Calculated properties

Calculations on Ge1 Si2 in #12 (under uniaxial strain of +3.6% in the [100] direction, other dimensions fixed) with PBEsol yield a lowest optical-branch frequency at the BZ center (negative for an imaginary mode) of 100.6 cm⁻¹.